At the HSE06 level, Ga_Al in AlZn2AgSe4 (I-42m) (sublattice concentration 1/5) shows a theoretical widest gap near the Fermi level of 2.080 eV and a theoretical gap between filled and empty levels of 2.080 eV.

At the PBEsol level, Zr2CrTiMn2 (Cmcm) shows a volume of 15 Å³ per atom.

According to PBEsol, BiSnPt2(11-20) surface (P-6m2) (6.4 Å thick film) has a surface energy of 1.0 J/m².

According to PBEsol, HfYSb (P4/nmm) has a density of states within about 0.2 eV of the Fermi level of 0.812 states/eV per atom, a shear modulus (Hill average) of 44.54 GPa, a Young's modulus (Hill average) of 115.3 GPa, an elastic constant C11 of 125.3 GPa, an elastic constant C12 of 85.43 GPa and an elastic constant C13 of 61.88 GPa.

According to r2SCAN, PbSnSi4Ge6 (C2) has a formation energy of 0.1 eV per atom.

At the LDA level, Mg4Ca3(10-10) surface (P63/m) (8.1 Å thick film) (remark: doubtful: it includes the strain energy of another functional's geometry) shows a surface energy of 0.7 J/m².

At the HSE06 level, Zn6Cd2SeS5Te2 (Cm) shows an energy of mixing from CdZn3Se3Te and CdZn3S3Te in the Imm2 structure of 0.924 meV/atom.

At the LDA level, AlCr3ZnMnSe8 (R3m) shows a largest spin moment on one atom of 4.064 μB.

According to r2SCAN, AlCu2Pt (I-4m2) has a lattice constant a of 3.765 Å and a lattice constant c of 7.332 Å.

At the PBEsol level, WTiO3(100) surface (C2/m) (5.2 Å thick film) shows a surface energy of 1.3 J/m².

At the r2SCAN level, V_Te^0 (site 1 of 4) in Th7Te12 (P-6) (38-atom supercell) shows a density of states within about 0.4 eV of the Fermi level of 0.450 states/eV per atom.

According to LDA, the (100) surface of KZrF5 (Immm) (10.4 Å film) has an electron affinity of 2.6 eV.

According to r2SCAN, 2H-niobium diselenide (P63/mmc) has a density of states within about 0.4 eV of the Fermi level of 0.706 states/eV per atom.

At the PBEsol level, CoNi2 (P-3m1) shows a formation energy of 0.0 eV per atom.

According to HSE06, V_N^0 (site 2 of 3) in MoMg3N4 (C2/m) (48-atom supercell) has a theoretical gap between filled and empty levels of 1.339 eV and a net spin moment of the cell of 1 μB.

According to LDA, Zn6CuPtBa2(11-20) surface (R-3m) (9.9 Å thick film) has a work function of 2.9 eV.

According to HSEsol, Pt3TaCa2Ge4 (P-4m2) has a density of states within about 0.4 eV of the Fermi level of 0.312 states/eV per atom.

At the PBEsol level, Mg2NH (Fd-3m) shows a formation energy of -0.6 eV per atom.

According to PBEsol, Cd_Au in AuPd2 (I4/mmm) (sublattice concentration 1/9) has a substitution energy of -0.9 eV.

At the BEEF-vdW level, MoRh2 (Pnma) shows a theoretical band gap of 0.0 eV. Experiment gives MoRh2 (ε, hexagonal, P63/mmc) a band gap of 0 eV (a metal, no gap).

According to PBEsol, Ti2CoSi2(100) surface (P4/mbm) (5.9 Å thick film) has a density of states within about 0.2 eV of the Fermi level of 0.791 states/eV per atom.

At the PBEsol+DMFT level, PdPt2 (I4/mmm) shows a largest lasting moment of a d shell in the paramagnet of 0.084 μB and a largest instantaneous moment of a d shell of 0.766 μB.

According to PBEsol, H_i^0 in Zr5Ge4 (P63/mcm) (supercell of 36 atoms, under zirconium-rich conditions) has a formation energy of -0.1 eV.

At the HSE06 level, W_Ta in a sheet of Ta2PtSe6 (sublattice concentration 1/6) shows a density of states within about 0.4 eV of the Fermi level of 0.139 states/eV per atom.